Calculated properties

HSE06 gives a (001) twinning interface in monoclinic ZrO2 (remark: from thin grains and few k-points, so it can be tenths of an eV off; may depend on the cell's size) a calculated forbidden gap of 5.51 eV, an energy of the highest occupied state relative to the bulk valence-band top of -0.08 eV and an energy of the lowest empty state relative to the bulk conduction-band edge of 0.18 eV.
harmonic transition-state theory on r2SCAN+rVV10//rev-vdW-DF2 predicts that CH2C* → CHC* + H* on the Al-terminated θ-CuAl2(001) surface (remark: the same calculation in rev-vdW-DF2 missed its lab check on barriers) has a log10(kf/s⁻¹) at 200 °C of -2.2, a log10(kf/s⁻¹) at 300 °C of 0.5 and a log10(kf/s⁻¹) at 400 °C of 2.4.
CCSD(T)//ωB97X-D3(BJ) predicts that the gas-phase dissociative electron attachment e⁻ + C2F2 → C2F + F⁻ (parent molecule: difluoroacetylene) (remark: not checked against measurements) has a 0 K thermochemical limit for the reaction of 2.01 eV.
PBEsol gives an individual Co adatom on Ru(0001) in the presence of 0.25 ML of coadsorbed S (remark: not checked against measurements; the added element's arrangement is assumed) a hopping diffusion barrier E_hop along the lowest-barrier direction of 0.407 eV.
optB88-vdW//rev-vdW-DF2 gives the reaction Al(CH3)2(Cp)* → Al(CH3)2* + (Cp)* on Al-terminated γ-TiAl(110) (remark: this method puts whole depositions too far uphill) an energy of reaction with all species adsorbed separately of -0.08 eV.
r2SCAN predicts that wurtzite AlN co-doped with Ca (16.7% of cation sites) and Si (16.7% of cation sites) ((0001) film, -2% epitaxial strain, one Al32Ca8Si8N48 SQS supercell) (remark: the same calculation in r2SCAN+rVV10 missed its lab check) has an ε∞,⊥ of 4.44 and an ε∞,∥ of 4.61.
HSE06 on r2SCAN geometries predicts that an additional Rh atom in F-doped silica glass (SiOF) with 7% F (cell average, taking the minimum-energy configuration from each cell) (remark: not checked against measurements; the glass is a bond-switching model) has a (2+/1+) charge transition level above the VBM of 1.39 eV, a (1+/0) charge transition level above the VBM of 4.79 eV and a (0/1-) charge transition level above the VBM of 5.69 eV.
HSE06 on r2SCAN+rVV10 geometries predicts that Hf-site Ce at the (011) head-to-tail 90° domain boundary in ferroelectric Pca21 HfO2 (defect on the (0, 0, 0) site of the non-polar parent cell, charge state 0, twinned by (a,c,b) so that b and c interchange, 74 Å² of domain-wall area per defect) (remark: not checked against measurements) has a magnitude of the defect energy difference between the two domains of 0.000 eV.
PBE0-D3(BJ)//ωB97X-D3(BJ) predicts that the reaction of B(CH3)3 with SiH4 to form CH3B(CH3)SiH3 and CH4 in the gas phase (remark: not checked against measurements) has an enthalpy of reaction at 298 K of 20.8 kJ mol⁻¹.
RPBE//r2SCAN+rVV10 predicts that the reaction AsH3(g) → AsH2* + H* (dissociative adsorption) at the two atoms of one dimer (bare Ge and bare Ge) on clean Si(001)-(2×1) surface with Ge as the topmost atomic layer (lateral cell area of 2.36 nm²) (remark: not checked against measurements) has an E_ads of the unreacted molecule (negative = bound) of -0.23 eV and a product energy referenced to the separated reactants of -1.04 eV.
HSE06 + transition-state theory with r2SCAN prefactors gives one H sitting in an O vacancy of amorphous In-Zn oxide having In:Zn = 1:2 (per-site values, averaged) (remark: a learned potential made the glass; not checked against measurements; in r2SCAN it would probably ionise first at some sites) a log10 of the rate in Hz at 100 °C for the lowest-barrier hop that takes H off a metal and into a hydroxyl, charge +1 of -3.2, a log10 of the rate in Hz at 250 °C for the lowest-barrier hop that takes H off a metal and into a hydroxyl, charge +1 of 1.5 and a log10 of the rate in Hz at 400 °C for the lowest-barrier hop that takes H off a metal and into a hydroxyl, charge +1 of 4.1.
HSE06-D3(BJ)//r2SCAN+rVV10 gives the reaction O-H* + PCl3 → O-PCl2* + HCl on methyl-terminated amorphous SiO2 with residual OH (2.8 Si-CH3 and 1.4 OH per nm²), a model of SiOCH (slab cell with a surface area of 1.45 nm²) (remark: r2SCAN+rVV10 missed its lab check on barriers; one patch of a glass that a learned potential made; the slab may have a lower form) an activation barrier relative to the adsorbed state of 1.57 eV and a transition-state energy referenced to the reactants at infinite separation of 0.91 eV.
ωB97M-V//PBE0-D3(BJ) predicts that the gas-phase reaction TiCp(NMe2)3 + NH3 → TiCp(NH2)(NMe2)2 + HNMe2 (remark: not checked against measurements) has a reaction enthalpy at 298 K of -1.0 kJ mol⁻¹, a reaction free energy at 298 K and 1 bar of -8 kJ mol⁻¹, a reaction free energy at 500 K and 1 bar of -14 kJ mol⁻¹ and a reaction free energy at 700 K and 1 bar of -21 kJ mol⁻¹.
PBEsol gives a perfect crystal of CsCl-type IrAl (pulled normal to (111) at 0 K with the lateral lattice held and no shear, in its smallest cell, which allows no slip) (remark: not checked against measurements) a highest normal stress reached in ideal tensile deformation of 35.7 GPa.
LDA predicts that hexagonal wurtzite AlN containing yttrium on 8.33% of cation sites, arranged as whole columns along [0001] (variable-cell relaxation to zero stress, Al44Y4N48 supercell, single-domain state) (remark: not checked against measurements) has a piezoelectric tensor component e33 of 1.69 C/m², a piezoelectric tensor component e31 of -0.68 C/m², a piezoelectric tensor component e15 of -0.42 C/m² and an e31,f piezoelectric coefficient of a substrate-clamped film of -1.26 C/m².
HSE06 predicts that a N dopant on an O site in zinc(II) oxide (charge +1, spin 1, about C1 symmetry, nucleus: O with 4 Zn at 1.92 to 2.00 Å, 3.18 Å from the atom with the most spin) (remark: this charge is never the stable one) has an isotropic part of the ¹⁷O hyperfine tensor of -3.40 MHz, a ¹⁷O dipolar hyperfine coupling T (A∥ = a_iso + 2T) of -4.43 MHz, a CQ(¹⁷O) of -0.97 MHz, an EFG asymmetry parameter η of 0.61, a Voronoi spin population of the atom of 0.047 electrons and a site-projected net spin of s character (PAW sphere) of 0.001 electrons.